| Compound | Symmetry | Theory | Result |
|---|---|---|---|
| AlVO₄ | #2 | HSE06 hybrid DFT | computed smallest valence-to-conduction band separation at the same k-point 4.76 eV |
| Mg4Mo2O9 | P-3c1 | HSE06 hybrid DFT | computed smallest valence-to-conduction band separation at the same k-point 1.49 eV; computed energy gap including spin-orbit interaction 1.44 eV |